Simulation summary

When Al substituting for Si in Sr3Fe3Si2NbO14 (space group P321) (1 in 6) is calculated with BEEF-vdW (remark: not the ground state; doubtful: it includes the strain energy of another functional's geometry), the substitution energy E_sub is 1.6 eV.

We ran r2SCAN on the point defect As_S in ZnGa2S4 (zinc thiogallate) (space group P-42m, tetragonal) (1 in 16) and found that its substitution energy E_sub is 2.0 eV.

When the point defect Cd_Ti in δ′-dititanium nitride (space group I41/amd, tetragonal) (1 in 20) is calculated with r2SCAN+rVV10+SOC (remark: doubtful: it includes the strain energy of another functional's geometry), the substitution energy E_sub is 3.6 eV.

When the point defect Br_Si in B20 ruthenium monosilicide (1 in 16) is calculated with PET-OMAD-S (machine-learned potential), the substitution energy E_sub is 4.1 eV.

We ran r2SCAN on the point defect Mn_Cu in Sr3Au4Cu2 (space group C2/m, monoclinic) (1 in 6) and found that its substitution energy E_sub is 0.5 eV.

We ran r2SCAN on Zn substituting for Al (site 1 of 2) in Al4Hf2ZrC6 (space group R-3m) (1 in 16) and found that its substitution energy E_sub is 2.2 eV.

We ran HSE06 on the point defect Pd_W (site 2 of 2) in TiW2NbO8 (space group Pmm2, orthorhombic) (1 in 4) and found that its substitution energy E_sub is -1.3 eV.

We ran TM on the point defect I_Te (site 1 of 2) in Cd3Hg3S4Te2 (space group P3m1, trigonal) (1 in 6) (remark: doubtful: it includes the strain energy of another functional's geometry) and found that its substitution energy E_sub is -0.2 eV.

When the point defect Si_Ga (next to 1 In, 1 S and 2 Se) in a sheet of InGa3Se3S (1 in 12) is calculated with HSE06 (remark: doubtful), the substitution energy E_sub is 2.3 eV.

We ran r2SCAN on Te substituting for Br in Rb2SeBr4 (space group I4/mmm) (1 in 16) and found that its substitution energy E_sub is 1.7 eV.

We ran PBEsol on the point defect N_C (next to 2 Ta and 4 Ti) in Ti2TaNbC4 (space group Pmmm, orthorhombic) (1 in 16) and found that its substitution energy E_sub is -1.7 eV.

We ran r2SCAN on the point defect Mg_Na (site 1 of 2) in Na2AgPbCl6 (space group R3, rhombohedral) (1 in 8) and found that its substitution energy E_sub is -1.9 eV.

We ran PBEsol on the point defect O_F in TlMnAlF6 (space group P312, trigonal) (1 in 18) and found that its substitution energy E_sub is 1.5 eV.

When Ga substituting for Cd (site 2 of 2) in MgCd2Zn3Se6 (space group Cm) (1 in 6) is calculated with PET-OMat-S (machine-learned potential), the substitution energy E_sub is 0.6 eV.

We ran PET-OMAD-S (machine-learned potential) on the point defect Ge_Al (site 2 of 5) in Ti2NbAl9 (space group C2/m, monoclinic) (1 in 27) and found that its substitution energy E_sub is -0.1 eV.

When the point defect Zn_Pt in HfPtSi (space group Pnma, orthorhombic) (1 in 8) is calculated with r2SCAN+rVV10 (remark: doubtful: it includes the strain energy of another functional's geometry), the substitution energy E_sub is 2.3 eV.

We ran PBEsol on the point defect In_Al (5-fold site) in La2CuGa4Al3 (space group C222, orthorhombic) (1 in 9) and found that its substitution energy E_sub is 0.4 eV.

We ran PET-OMAD-S+D3(BJ) (machine-learned potential) on Pt substituting for Rh in CuRhSiS4 (space group Imma) (1 in 4) and found that its substitution energy E_sub is 0.5 eV.

When the point defect Si_In (site 3 of 4) in In7P6As (space group Imm2, orthorhombic) (1 in 14) is calculated with r2SCAN (remark: doubtful), the substitution energy E_sub is 1.4 eV.

When Zr substituting for Y in Mg5La2Y (space group C2/m) (1 in 4) is calculated with r2SCAN, the substitution energy E_sub is 0.7 eV.

We ran PBEsol on the point defect Ti_V (next to 3 F and 3 O) in V4O3F5 (space group Imm2, orthorhombic) (1 in 12) and found that its substitution energy E_sub is -1.7 eV.

We ran SevenNet-0+D3(BJ) (machine-learned potential) on the point defect S_O (next to 1 Mg, 2 Sn and 1 Zn) in MgZn3Sn2O8 (space group C2/m, monoclinic) (1 in 16) and found that its substitution energy E_sub is 3.1 eV.

When the point defect Ga_Zn in Hg3Zn2Te5 (space group Cm, monoclinic) (1 in 6) is calculated with LDA (remark: doubtful: it includes the strain energy of another functional's geometry), the substitution energy E_sub is 0.9 eV.

We ran r2SCAN+SOC on the point defect P_Se in Ba4BiSe2 (space group I41/amd, tetragonal) (1 in 8) (remark: doubtful: it includes the strain energy of another functional's geometry) and found that its substitution energy E_sub is 1.2 eV.

We ran vdW-DF-cx on the point defect Ge_Al (next to 2 P and 2 Sb) in Ga4Al2P3Sb3 (space group Cm, monoclinic) (1 in 6) (remark: doubtful: it includes the strain energy of another functional's geometry) and found that its substitution energy E_sub is 1.4 eV.

When Mg substituting for Ta (site 2 of 2) in TaSe3 (space group P21/m) (1 in 8) is calculated with HSE06 (remark: doubtful: it includes the strain energy of another functional's geometry), the substitution energy E_sub is 2.0 eV.

We ran mBEEF on the point defect Te_S in PdAsS (space group P213, cubic) (1 in 8) (remark: doubtful: it includes the strain energy of another functional's geometry) and found that its substitution energy E_sub is 0.4 eV.

When the point defect Ag_Pt (next to 11 Fe and 1 Mn) in MnFe8Pt3 (space group P2/m, monoclinic) (1 in 6) is calculated with HSE06 (remark: not the ground state; doubtful: it includes the strain energy of another functional's geometry), the substitution energy E_sub is 1.8 eV.

When B substituting for C (next to 2 Hf and 4 Ta) in HfTa4C5 (space group I4/m) (1 in 15) is calculated with PET-MAD-S 1.6 (machine-learned potential), the substitution energy E_sub is 0.3 eV.

When Zn substituting for Ga in GaAl3As2Sb2 (space group P-4m2) (1 in 4) is calculated with r2SCAN, the substitution energy E_sub is 0.6 eV.

We ran vdW-DF-cx on the point defect P_In in InN (indium(III) nitride) (1 in 24) (remark: doubtful: it includes the strain energy of another functional's geometry) and found that its substitution energy E_sub is -0.3 eV.

When the point defect Ru_Si in cubic calcium metasilicate perovskite (space group Pm-3m, cubic) (1 in 7) is calculated with PBEsol, the substitution energy E_sub is 6.7 eV.